Computed values

compound  system  method  remark  result
oxygen vacancy with added hydrogen near the interface between HfO2 and (001) silicon  1.1 Å into the amorphous HfO2 from interface 1, the upper (001) face of Si against HfO2  HSE  one site in one model; includes a wider rearrangement of the stack; its depth differs with its charge; not checked against measurements  dissociation energy to release a free H atom with the Fermi level at the CBM of Si (positive if bound) 2.08 eV
amorphous InGaZnO_x (In/Ga/Zn molar ratio 2/1/2)  O atom (bonded to 3 In and 1 Zn; 3.39 Å from the defect) at an O vacancy (charge 0; the missing O was bonded to 2 In and 1 Ga; nearest metals In at 1.5 Å, In at 2.0 Å, Ga at 2.1 Å, Ga at 3.2 Å and Zn at 3.4 Å)  LAK on r2SCAN geometries  such values missed their lab check; a learned potential made the glass  ¹⁷O C_Q -1.73 MHz
reaction AlH3(N(CH3)3)* → AlH3* + N(CH3)3* on Al/Co-terminated CoAl(110) precovered with 17.6 Co per nm²  0.91 nm² cell  r2SCAN+rVV10//rev-vdW-DF2  the same calculation in rev-vdW-DF2 missed its lab check on clean surfaces' barriers; the barrier may be far too high, as the path may not begin at the reactant's lowest pose; the energy of spin polarization is rev-vdW-DF2's; the path may rise further; only an estimate, as no saddle converged; the slab's lower magnetic state isn't used; further bonds break past the saddle  transition-state level on the energy profile, with the gas-phase reactant as zero 0.02 eV
amorphous Ta2O5 with 4.7 OH per nm²  surface O atom (bonded to H and Ta, and to Ta of the adsorbate; level with the adsorbate-free surface's top heavy atom) beside the adsorbed product of the step O-Ta(NMe2)4* + H2O → O-Ta(NMe2)3(OH)* + HNMe2 (earlier: Ta(NMe2)5 binds at O-H and loses NMe2 as HNMe2), coverage 0.79 per nm²  r2SCAN+rVV10  one small patch, and a learned potential made the glass; the surface is metastable, as it has a lower form; the product may have lower forms  bond length d(O-H) 0.96 angstrom; bond length d(O-Ta) 2.08 angstrom; surface–adsorbate O–Ta bond length 2.27 angstrom